* hexagonal AuCuGa$_{2}$O$_{4}$(20$\bar{2}$1) surface (No. 187): r2SCAN meta-GGA (remark: may be polar) surface energy σ 1.07 J/m^2
* tetragonal Al$_{2}$CaZn$_{2}$(213) surface (No. 139): r2SCAN meta-GGA surface energy σ 1.17 J/m^2
* hexagonal GdInMg(11$\bar{2}$1) surface (No. 189): r2SCAN+rVV10 surface energy σ 1.16 J/m^2
* orthorhombic ordered ZnBeTe$_{1.9375}$S$_{0.0625}$(211) surface (No. 44): r2SCAN meta-GGA surface energy σ 0.53 J/m^2
* monoclinic Ag$_{2}$CdS$_{2}$Se$_{2}$Si(101) surface (No. 5): r2SCAN meta-GGA surface energy σ 0.39 J/m^2
* tetragonal Al$_{24}$SrTi$_{7}$(100) surface (No. 123): r2SCAN meta-GGA surface energy σ 1.40 J/m^2
* normal spinel In$_{2}$MgS$_{4}$(311) surface: r2SCAN meta-GGA surface energy σ 0.61 J/m^2
* orthorhombic Rh$_{3}$TiZr$_{2}$(112) surface (No. 71): r2SCAN meta-GGA surface energy σ 1.92 J/m^2
* monoclinic As$_{24}$Cd$_{11}$Mo(010) surface (No. 3): r2SCAN+rVV10 surface energy σ 0.66 J/m^2
* LaMgCu2 (P63/mmc), (0001) surface: r2SCAN meta-GGA surface energy σ 0.92 J/m^2
* tetragonal CuPd$_{4}$(105) surface (No. 139): r2SCAN meta-GGA surface energy σ 1.55 J/m^2
* triclinic Bi$_{15}$GaO$_{24}$(12$\bar{1}$) surface (No. 1): r2SCAN meta-GGA surface energy σ 0.22 J/m^2
* monoclinic CuHg$_{2}$InSe$_{4}$(11$\bar{1}$) surface (No. 8): r2SCAN+rVV10 surface energy σ 0.35 J/m^2
* monoclinic Pb$_{4}$Sn$_{11}$Te$_{16}$V(11$\bar{1}$) surface (No. 8): r2SCAN+rVV10 surface energy σ 0.41 J/m^2
* tetragonal ordered CdTe$_{0.2}$Se$_{0.8}$(121) surface (No. 82): r2SCAN+rVV10 surface energy σ 0.58 J/m^2
* monoclinic C$_{3}$HfTi$_{5}$(001) surface (No. 12): r2SCAN meta-GGA surface energy σ 2.53 J/m^2